First-principles data

phonons at Γ and the response to a field (r2SCAN) predicts that CsInSb4 [Pnma] (temperature: 600, bands: hse06, carriers: electrons, doping: 19) has a static dielectric constant used in AMSET of 11.9 and an effective polar-mode energy Epo of 11 meV.